Computed values

Compound, Symmetry, Case, Method, Remark, Result
amorphous HfO2 with 6.7×10¹⁴ OH/cm², -, "reaction O-H* + HfCl4 → O-HfCl3* + HCl at a full inhibitor layer of butanethiol (bound by BuSH + OH* → C4H9S* + H2O; 3.3 per nm²), cell footprint 1.19 nm²", r2SCAN+rVV10, "not checked against measurements; from a constrained structure, not a true saddle; one patch of a glass that a learned potential made", "transition-state energy (relative to the separated reactants) -0.76 eV; activation barrier (from the adsorbed state) 0.74 eV; shift of the transition-state energy by the inhibitor (inhibited less uninhibited surface, each at its best site) 0.88 eV"
gaseous Ti(NH2)2, -, name: diamidotitanium, ωB97X-D3(BJ), -, Ti-N distance (center to ligand) 1.926 Å; N-Ti-N angle 131 degrees
K, Cmcm, "r2SCAN structure, axes a < b < c", r2SCAN + Boltzmann transport with a constant mean free path, not checked against measurements; in the main functional it relaxed into a higher symmetry, "transverse orbital magnetoresistance Δρ/ρ (averaged over three axes, with field times mean free path at 100 T nm) 0.60 %; transverse orbital magnetoresistance Δρ/ρ (averaged over three axes, with field times mean free path at 1000 T nm) 8.3 %; longitudinal orbital magnetoresistance Δρ/ρ (averaged over three axes, with field times mean free path at 100 T nm) 0.005 %; longitudinal orbital magnetoresistance Δρ/ρ (averaged over three axes, with field times mean free path at 1000 T nm) 0.009 %"
aqueous cleavage of the Si-O bond of Si(OPO(OH)2)(OSiH3)2-OSiH3 (a cluster model of SiO2) by HF, -, "3 additional explicit water molecules, 1 M etchant, associative mechanism", ωB97M-V/SMD//B3LYP-D4, this method missed its lab check, "Gibbs energy of the reactant complex relative to the separated reactants (25 °C) -2.6 kJ/mol; Gibbs energy of the first transition state relative to the separated reactants (Si-F forms and H transfer, 25 °C) 31.4 kJ/mol; Gibbs energy of the first intermediate relative to the separated reactants (adduct, 25 °C) 8.4 kJ/mol; Gibbs energy of the second transition state relative to the separated reactants (H transfer, 25 °C) 19.1 kJ/mol; Gibbs energy of the second intermediate relative to the separated reactants (adduct, 25 °C) 17.8 kJ/mol; Gibbs energy of the third transition state relative to the separated reactants (Si-O breaks, 25 °C) 23.2 kJ/mol"
"reactant complex (RC) for RhCl(CO)2 + (CH3)2NNH2 → Rh(CH3N(CH3)NH)(CO)2 + HCl (protolysis, gas phase)", -, 2S+1 = 1, r2SCAN-D4//ωB97X-D3(BJ), not checked against measurements, enthalpy at 298 K relative to the separated reactants -161.1 kJ/mol
interstitial H in a non-crystalline In-Ga-Zn mixed oxide (In:Ga:Zn = 1:1:4 by moles of metal), -, site-averaged, HISS, "a learned potential made the glass; leaves out levels buried in the valence band, so may be too shallow", filled Kohn-Sham level of H relative to the conduction band minimum (charge -1) -2.78 eV
Sb-doped polar orthorhombic ZrO2 (Pca2₁) with Sb on 6.25% of cation sites and charge-compensating vacancies on 1.56% of O sites, -, "σ = 0, single SQS configuration, Zr30Sb2O63", HSE06, not checked against measurements, Hill bulk modulus 190 GPa; Hill shear modulus 99 GPa
the gas-phase reaction ScCp2(SiH3) → ScCp2 + SiH3, -, -, a collision-limit estimate on r2SCAN-D4//PBE0-D3(BJ), not checked against measurements, log10 of an upper bound on the high-pressure rate constant in s⁻¹ (200 °C) -7.4; log10 of an upper bound on the high-pressure rate constant in s⁻¹ (300 °C) -3.0; log10 of an upper bound on the high-pressure rate constant in s⁻¹ (400 °C) 0.0
"loss of one H atom from adsorbed N2H4 to the Mo(110) surface, leaving NH2NH* and H*", -, -, rev-vdW-DF2, not checked against measurements, reaction energy (each species adsorbed separately) -1.25 eV
amorphous In-Ga-Zn oxide (In:Ga:Zn = 10:1:1), -, "In atom (bonded to 5 O at 2.07 to 2.21 Å), defect-free, quenched sample 2", LAK on r2SCAN geometries, "such values missed their lab check, which had only other elements; a learned potential made the glass", quadrupole coupling C_Q of ¹¹⁵In 351 MHz
the gas-phase dissociative electron attachment e⁻ + SiH3(OAc) → SiH2(OAc)⁻ + H, -, -, r2SCAN-D4//ωB97X-D3(BJ), not checked against measurements, thermochemical threshold energy at 0 K 2.23 eV
Cu(100) with its terrace covered by 1.0 F per nm², -, "etch step *Cu + *F → CuF(g) (the Cu is an adatom, and takes F from the terrace), simulation cell with a 1.01 nm² cross-section parallel to the surface", transition-state theory on RPBE//r2SCAN+rVV10, not checked against measurements; a higher saddle may lie on the way; the products lie above the transition state, log10 of the rate constant of crossing the barrier in s⁻¹ (25 °C) 9.2; log10 of the rate constant of crossing the barrier in s⁻¹ (250 °C) 10.7; log10 of the rate constant of crossing the barrier in s⁻¹ (600 °C) 11.5
Zn/Si co-substituted wurtzite Al0.75Sc0.25N with cation-site fractions of 2.08% Zn and 2.08% Si, -, "σ = 0, single SQS configuration, Al34Sc12SiZnN48", HSE06, not checked against measurements, lattice constant a 3.218 Å; lattice constant c 5.010 Å
H-covered (0001) surface of 4H-SiC with steps one bilayer high, -, "band of the C-H stretch of CH bonded to three Si (one mode per cell) at the reacting site before the step H* + H* → H2(g) (at an atom of a step's edge and the lower terrace's nearest (C-H and Si-H); with very narrow terraces), cell covering 2.6 square nanometres", PBEsol, "not checked against measurements; rough, from few k-points", "infrared intensity (per cell, summed over both in-plane directions) 0.0 km/mol"
gas-phase dissociative ionization e⁻ + Si(OtBu)3 → Si(OtBu)2⁺ + OtBu + 2 e⁻, -, -, PBE0-D3(BJ)//ωB97X-D3(BJ), not checked against measurements, thermochemical threshold energy at 0 K 10.68 eV
reaction TiI4* + Si* → TiI3* + SiI* on Si/Ti-terminated C54-TiSi2(131) (axes a < b < c), -, -, optB88-vdW//rev-vdW-DF2, this method puts whole depositions too far uphill; the surface itself rearranges, reaction energy (each species adsorbed separately) 0.51 eV